First-principles data

Compound, System, Functional, Remark, Total ionisation cross section σ_ion for 10 eV electrons [Å²], Total ionisation cross section σ_ion for 12 eV electrons [Å²], Total ionisation cross section σ_ion for 15 eV electrons [Å²], Total ionisation cross section σ_ion for 20 eV electrons [Å²], Total ionisation cross section σ_ion for 30 eV electrons [Å²], Total ionisation cross section σ_ion for 50 eV electrons [Å²]
gaseous ZnEt(nBu), name: butyl(ethyl)zinc, binary-encounter-Bethe (BEB) theory on G0W0 levels//ωB97X-D3(BJ), not checked against measurements, 0.223, 0.791, 3.06, 7.69, 14.4, 19.9
gaseous AlMe2(hfac), name: (hexafluoroacetylacetonato)dimethylaluminium, binary-encounter-Bethe (BEB) theory on G0W0 levels//ωB97X-D3(BJ), not checked against measurements, 0.0173, 0.416, 1.95, 6.27, 14.6, 22.8